CaScAu4 (space group P4/mmm) was studied in DFT (r2SCAN), where its Sc quadrupolar coupling constant C_Q (absolute value) equals 2.77 MHz and its highest nuclear quadrupole resonance frequency of scandium equals 0.593 MHz.
Y2TiAlN (space group P4/mmm) was studied in DFT (r2SCAN), where its N quadrupolar coupling constant C_Q (absolute value) equals 1.30 MHz and its highest nuclear quadrupole resonance frequency of nitrogen equals 0.974 MHz.
Within r2SCAN+rVV10, RbLi2ScSb2 (space group P-3m1) is found to have a Li quadrupolar coupling constant C_Q (absolute value) of 0.131 MHz, a highest nuclear quadrupole resonance frequency of lithium of 0.065 MHz, a zz component of the Sc electric-field-gradient tensor in its principal axis system of 0.113 ×10²¹ V/m², a Sc quadrupolar asymmetry parameter η_Q of 0.00, a Sc quadrupolar coupling constant C_Q (absolute value) of 0.603 MHz and a highest nuclear quadrupole resonance frequency of scandium of 0.129 MHz.
LuCu4Al (space group Cmmm) was studied in DFT (r2SCAN), where its Al quadrupolar coupling constant C_Q (absolute value) equals 4.35 MHz and its highest nuclear quadrupole resonance frequency of aluminum equals 1.27 MHz.
MnGa2Se4 (space group P-42m) was studied in r2SCAN+rVV10, where its Ga quadrupolar coupling constant C_Q (absolute value) equals 2.74 MHz, its highest nuclear quadrupole resonance frequency of gallium equals 1.45 MHz, its zz component of the Se electric-field-gradient tensor in its principal axis system equals -22.8 ×10²¹ V/m² and its Se quadrupolar asymmetry parameter η_Q equals 0.60.
CrMoO4 (space group Cmmm) was studied in r2SCAN+U, where its Mo quadrupolar coupling constant C_Q (absolute value) equals 1.73 MHz and its highest nuclear quadrupole resonance frequency of molybdenum equals 0.495 MHz.
Within DFT (r2SCAN), NbVSn (space group I4mm) is found to have a V quadrupolar coupling constant C_Q (absolute value) of 1.50 MHz, a highest nuclear quadrupole resonance frequency of vanadium of 0.322 MHz, a zz component of the Sn electric-field-gradient tensor in its principal axis system of -10.6 ×10²¹ V/m² and a Sn quadrupolar asymmetry parameter η_Q of 0.00.
Within DFT (r2SCAN), Au3Ge2Sb2 (space group C2/m) is found to have a Sb quadrupolar coupling constant C_Q (absolute value) of 118 MHz and a highest nuclear quadrupole resonance frequency of antimony of 35.1 MHz.
Within r2SCAN+rVV10, K2NaTlAs2 (space group Ibam) is found to have a Na quadrupolar coupling constant C_Q (absolute value) of 1.32 MHz, a highest nuclear quadrupole resonance frequency of sodium of 0.688 MHz, a zz component of the Tl electric-field-gradient tensor in its principal axis system of 5.02 ×10²¹ V/m², a Tl quadrupolar asymmetry parameter η_Q of 0.06, a zz component of the As electric-field-gradient tensor in its principal axis system of -19.9 ×10²¹ V/m² and an As quadrupolar asymmetry parameter η_Q of 0.05.
Within DFT (r2SCAN), Zr8Co2Ru (space group C2/m) is found to have a Ru quadrupolar coupling constant C_Q (absolute value) of 34.9 MHz and a highest nuclear quadrupole resonance frequency of ruthenium of 10.2 MHz.
BaGaTeO6 (space group P-31c) was studied in DFT (r2SCAN), where its O quadrupolar coupling constant C_Q (absolute value) equals 5.33 MHz and its highest nuclear quadrupole resonance frequency of oxygen equals 1.46 MHz.
Within r2SCAN+U, CrVO4 (space group Imma) is found to have a V quadrupolar coupling constant C_Q (absolute value) of 11.2 MHz and a highest nuclear quadrupole resonance frequency of vanadium of 2.37 MHz.
Within r2SCAN+rVV10, C8H8N2Br2 (space group C2/m) is found to have a Br quadrupolar coupling constant C_Q (absolute value) of 587 MHz and a highest nuclear quadrupole resonance frequency of bromine of 294 MHz.
Within DFT (r2SCAN), CaLaMgTaO6 (space group Pc) is found to have a La quadrupolar coupling constant C_Q (absolute value) of 57.2 MHz, a highest nuclear quadrupole resonance frequency of lanthanum of 12.1 MHz, a zz component of the Mg electric-field-gradient tensor in its principal axis system of 0.123 ×10²¹ V/m², a Mg quadrupolar asymmetry parameter η_Q of 0.53, a Mg quadrupolar coupling constant C_Q (absolute value) of 0.592 MHz and a highest nuclear quadrupole resonance frequency of magnesium of 0.169 MHz.
Ba2CoF6 (space group C2/m) was studied in r2SCAN+U, where its Co quadrupolar coupling constant C_Q (absolute value) equals 111 MHz and its highest nuclear quadrupole resonance frequency of cobalt equals 23.8 MHz.
CaTi2O5 (space group Cmcm) was studied in DFT (r2SCAN), where its Ti quadrupolar coupling constant C_Q (absolute value) equals 13.1 MHz and its highest nuclear quadrupole resonance frequency of titanium equals 2.62 MHz.